First-principles data

| Crystal | Symmetry | Case | Theory | Remark | Result |
|---|---|---|---|---|---|
| α-quartz silicon dioxide | P3221 | Pt(i), charge -1, spin 1/2, about C1 symmetry, nucleus: Pt with 1 Si at 2.20 Å and 2 O at 2.34 to 2.35 Å, part of the defect and with the most spin | DD-PBE0 on HSE06 geometries | transition-metal guests' couplings missed their lab check; this charge is never the stable one; much of the isotropic part may be the PAW potential's error; the orbital term is left out, and may be large | A_iso(¹⁹⁵Pt) 14447 MHz |
| aqueous complexation of the [Cu(H2O)4]⁺ cation by the C2H4NO2⁻ anion to produce [Cu(C2H4NO2)(H2O)] + 3 H2O | - | ligand, in any protonation state: glycinate | PBE0-D3(BJ)/SMD//B3LYP-D4 with 12 explicit outer waters | the same calculation in ωB97M-V/SMD missed its lab check; the method's mean absolute error on like measurements is 2.2 log units | log10 of the association constant at 25 °C 7.4 |
| the aqueous conversion of [Ti(NH2O)(OH)3(H2O)] (octahedral, singlet, ligand bound by 1 O on N and 1 amine N) to [Ti(NH2O)(OH)3] (trigonal bipyramidal, singlet, ligand bound by 1 O on N and 1 amine N) | - | balanced by liquid water; ligand, in any protonation state: hydroxylamine | ωB97M-V/SMD//B3LYP-D4 with 12 explicit outer waters and a learned potential's vibrations | not checked against measurements; unsure by about 10 kJ/mol | ΔG° at 25 °C 9.0 kJ/mol |
| a-InGaZnO4 (cooling rate 3 K/ps) | - | O atom (of a hydroxyl; neighbours In at 2.19 Å (which has 6 O), In at 2.21 Å (6 O), In at 2.26 Å (6 O); H at 1.021 Å; 1.02 Å from the defect) at interstitial H (charge +1; as a hydroxyl; nearest metals Ga at 2.5 Å, Ga at 2.6 Å, In at 2.6 Å, In at 2.7 Å and In at 2.7 Å) | HSE06 ΔSCF on r2SCAN geometries | a learned potential made the glass; without the cell's charged background, about 0.2 eV higher per unit of positive charge | XPS chemical shift ΔEb of the O 1s level relative to its mean in the defect-free film 0.75 eV |
| OSiO adsorbed on θ-CuAl2(001) with Al termination | - | - | RPBE//rev-vdW-DF2 | the same calculation in rev-vdW-DF2 missed its lab check; the surface itself rearranges | formation energy referenced to gas-phase H2O, SiH4 and H2 -2.31 eV |
| amorphous HfO2 film surface with an areal OH density of 6.7/nm² | - | dimethylbis(methylcyclopentadienyl)hafnium adsorbed, slab cell with a surface area of 1.19 nm² | transition-state theory on rev-vdW-DF2//r2SCAN+rVV10 | not checked against measurements; crowded by its periodic images; one patch of a glass that a learned potential made | kB T² d ln k_des/dT for molecular desorption at 250 °C 1.04 eV; base-10 logarithm of the rate constant for desorption of the intact molecule in s⁻¹ at 150 °C 5.6; base-10 logarithm of the rate constant for desorption of the intact molecule in s⁻¹ at 250 °C 8.0; base-10 logarithm of the rate constant for desorption of the intact molecule in s⁻¹ at 350 °C 9.6; base-10 logarithm of the rate constant for desorption of the intact molecule in s⁻¹ at 450 °C 10.7 |
| cubic iridium (Ir) | Fm-3m | under (001)[110] shear, all other stress components relaxed | r2SCAN | - | ρv² of the slowest elastic wave under 7% shear strain 150.3 GPa |
| H-saturated Si(100)-2×1 (two H per dimer, one on each Si) | - | band of the Si-H stretch of SiH bonded to three Si (one mode per cell) at the reacting site before the step Si-H* + BCl3 → Si-BCl2* + HCl, A_cell = 1.2 nm² | rev-vdW-DF2 | - | average length of the stretching bonds 1.505 Å |
| bare Ru(0001) | - | reaction TaCl5 → TaCl4* + Cl* (dissociative adsorption), 1.01 nm² cell | RPBE//r2SCAN+rVV10 | r2SCAN+rVV10 missed its lab check on barriers | activation energy from the adsorbed state 0.13 eV; TS energy vs. separated reactants -1.12 eV; reverse barrier height Eb,rev -0.03 eV; overall activation energy, largest rise from any state to a later one 0.16 eV |
| W in place of one Si atom in the top plane of the Si-terminated IrSi(011) surface | - | axes b < a < c | r2SCAN+rVV10 on rescaled rev-vdW-DF2 geometries | the same calculation in rev-vdW-DF2 missed its lab check on pure metals; reference state: a whole plane shifted sideways, so it may depend on the slab's size | ΔE_seg (this site minus the equivalent site at 4.5 Å depth) 0.91 eV |
| CH3CH_ad → CH3C_ad + H_ad on RhSi(011) (MnP-type, Si-terminated, axes b < a < c) | - | - | r2SCAN+rVV10//rev-vdW-DF2 | the same calculation in rev-vdW-DF2 missed its lab check | ETS − EIS, with the adsorbed reactant as initial state 1.29 eV |
| β-Si3N4(0001) with NH2 and NH coverages of 6.0 and 6.0 nm⁻² | - | band of the scissor of NH2 bonded to Si (6 modes per cell) at the reacting site after the step N-H* + MoCl5 → N-MoCl4* + HCl, A_cell = 1.5 nm² | rev-vdW-DF2 | not checked against measurements; the product may have lower forms | infrared band strength per cell for out-of-plane polarisation 120 km/mol |
| gas-phase dissociation AuMe(CO)⁻ → Au(CO) + CH3⁻ | - | - | ωB97M-V//ωB97X-D3(BJ) | not checked against measurements | dissociation energy D_0 3.57 eV |
| zincblende indium(III) antimonide | F-43m | Co(In) | DD-RSH-CAM | a further charge may be stable; this method missed its lab check | highest stable defect charge state 0.00 e; lowest stable charge state -1 e |
| Ga(CH3)3 + SiCl4 → Ga(CH3)2Cl + SiCl3CH3 (gas-phase ligand exchange) | - | - | transition-state theory with Eckart tunneling on PBE0-D3(BJ)//ωB97X-D3(BJ) | not checked against measurements | decadic logarithm of the reaction rate constant in cm³ per molecule per second at 100 °C in the high-pressure limit -29.2; decadic logarithm of the reaction rate constant in cm³ per molecule per second at 200 °C in the high-pressure limit -26.2; decadic logarithm of the reaction rate constant in cm³ per molecule per second at 300 °C in the high-pressure limit -24.2; decadic logarithm of the reaction rate constant in cm³ per molecule per second at 400 °C in the high-pressure limit -22.8 |
| the fcc Cu(001) / Ni-terminated CsCl-type NiAl(001) junction | - | listed from the bottom up, matched at 5:4 surface cells, strained by up to 0.7%, each crystal's close-packed rows turned from the last one's by 27° | RPBE | the same calculation in r2SCAN missed its lab check; an idealized interface | work of adhesion of NiAl on Cu 2.15 J/m2 |